DFT results

1. amorphous HfOF₂ model, reaction Hf* + 4 F* + Zn(C2H5)2(g) → Hf vacancy + HfF3(C2H5)(g) + ZnF(C2H5)(g) at a top Hf atom (originally bonded to 6 F), 1.39 nm² cell: rev-vdW-DF2//r2SCAN+rVV10 (remark: r2SCAN+rVV10 missed its lab check on which materials etch; one site of one small amorphous model) energy of the overall reaction per atom removed 3.26 eV
2. β-Si3N4 (P63/m), B on Si's site next to C on N's site, on the N site with 3 Si neighbours at a mean 1.74 Å, net spin 1 μB at charge -1 and 0 μB at charge -2, in a metastable form at charge -1: HSE06 (remark: the pair isn't bound at some charges) trap level Et − Ev (1-/2-) 3.08 eV, trap depth Ec − Et (1-/2-) 2.69 eV
3. HCOOH* → COOH* + H* on Mo(110) already carrying 4.5 × 10¹⁴ N(CH₃)₂/cm², 1.12 nm² cell: rev-vdW-DF2 (remark: this method missed its lab check on clean surfaces' barriers; the layer rearranges into a higher form than its reference, and a lower one may exist) Ea from the adsorbed reactant 0.25 eV, Ea of the reverse step, with the products adsorbed apart as the reference 0.95 eV, change in apparent activation energy relative to the clean surface, both measured from the gas phase 0.55 eV
4. AlN, Co(Al), charge 0, spin 2, about Cs symmetry, nucleus: Al with 4 N at 1.89 to 1.91 Å, 3.06 Å from the atom with the most spin: DD-PBE0 on HSE06 geometries (remark: the isotropic part lacks core polarization) isotropic component of the aluminum-27 hyperfine interaction 3.34 MHz, b(²⁷Al) = (A∥ − A_iso)/2 0.87 MHz